Simulation summary

Within r2SCAN+rVV10, ScGe₂SbS₅ [P3m1, trigonal] is found to have an atomic volume of 21 Å3/atom.